First-principles data

| formula | space group | system | method | remark | calculated maximum gap around the Fermi energy [eV] | calculated energy gap between occupied and unoccupied states [eV] |
|---|---|---|---|---|---|---|
| Bi₂Sb₂STe₅ | #2 | neutral point defect S_Sb, 30-atom cell | r²SCANh | doubtful: the step to a band edge, which was taken from another method's bands, may not hold here | 0.219 | 0.141 |
| MgZnSiO4 | Imma | neutral O vacancy (next to 1 Mg, 2 Si and 1 Zn), 28-atom cell | optB88-vdW | - | 2.196 | 2.196 |
| WMoSe₂Te₂ | #187 | neutral point defect Mo_W, under -0.75% of biaxial strain in the (0001) plane (on the ordered crystal's own axes), 24-atom cell | vdW-DF | - | 0.479 | 0.479 |
| BiSb₃SeTe₅ | #8 | - | PBE+D4 | - | 0.237 | 0.237 |